{"compound": "Se5S", "space_group": "C2/c", "method": "hybrid DFT (HSE06)", "theoretical band gap [eV]": 1.6}
{"compound": "Os2VSi", "space_group": "Fm-3m", "method": "time-dependent r2SCAN", "main EELS peak energy (TDDFT) [eV]": 27.2}
{"compound": "AuSbTe", "space_group": "C2/m", "method": "r2SCAN+rVV10", "ΔEf [eV per atom]": -0.1}
{"compound": "InSiPS", "space_group": "Pmn21", "method": "hybrid DFT (HSE06)", "smallest vertical energy difference, up to 5 eV, between the electron band and the next band near the conduction band edge in HSE06 [eV]": 0.22, "HSE06 limited electron DOS mass [mₑ]": 0.71}
{"compound": "matlockite-type PbBrF", "method": "DFT (r2SCAN)", "clamped-ion dielectric permittivity ε(∞)": 4.80, "lowest Γ-point optical vibrational wavenumber [1/cm]": 38, "max. Gamma-point phonon frequency (incl. LO/TO splitting) [1/cm]": 341, "mean infrared-active phonon frequency [1/cm]": 50}
{"compound": "Al5Ge3", "space_group": "Cmcm", "method": "DFT (r2SCAN)", "ΔEf [eV per atom]": 0.1}
{"compound": "Nb6V3O11", "space_group": "R-3m", "method": "r2SCAN+U", "crystal density [g/cm3]": 6.08, "formation energy ΔEcp relative to the most competing phases [meV/atom]": 116}
{"compound": "HgZnS2", "space_group": "R3m", "method": "DFT (r2SCAN)", "largest principal value of the r2SCAN BTE lattice thermal conductivity tensor at 300 K [W/m-K]": 2.00}
{"compound": "Gd2CuTiO6", "space_group": "P21/m", "method": "r2SCAN+U", "bulk modulus [GPa]": 172}
{"compound": "Au3Sn5P6", "space_group": "I-43m", "method": "r2SCAN+rVV10", "bulk modulus [GPa]": 73}
{"compound": "CsRb2Fe8Te8", "space_group": "Immm", "method": "DFT (r2SCAN)", "shear modulus G [GPa]": 12, "elastic modulus [GPa]": 31}
{"compound": "SrBi2O4", "space_group": "R-3m", "method": "HSE06+D3", "clamped-ion dielectric permittivity ε(∞)": 4.31, "lowest Γ-point optical vibrational wavenumber [1/cm]": 43, "max. Gamma-point phonon frequency (incl. LO/TO splitting) [1/cm]": 718}
{"compound": "In3HfO6", "space_group": "R-3", "method": "DFT (r2SCAN)", "bulk modulus [GPa]": 150}
{"compound": "ordered Ge0.75Si0.25S2", "space_group": "P-4m2", "method": "TASK", "theoretical difference between the minimum direct gap and the fundamental gap with the TASK functional [eV]": 0.25}
{"compound": "HfBeGa2", "space_group": "P4/mmm", "method": "DFT-PBEsol", "mean atomic volume [Å³ per atom]": 15}
{"compound": "ZnS", "space_group": "P42/mnm", "system": "temperature: 300", "method": "hybrid DFT (HSE06)", "largest principal value of the lattice thermal conductivity tensor at 300 K (HSE06, phonon BTE) [W/m-K]": 21.45, "mean phonon thermal conductivity κph at 300 K for isotopically pure material (Boltzmann transport, HSE06) [W/m-K]": 18.71, "4ph share of the total scattering rate of heat-carrying phonons at 300 K (HSE06 phonon BTE) [%]": 17.0, "MFP below which phonons contribute 50% of κ_lat at 300 K (HSE06, BTE) [nm]": 254.2, "a-axis lattice thermal conductivity at 300 K (BTE, HSE06) [W/m-K]": 16.07, "κL along b at 300 K (BTE, HSE06) [W/m-K]": 16.07, "observed": "ZnS (wurtzite, P63mc): thermal conductivity 27 W/(m K) (in the basal plane)"}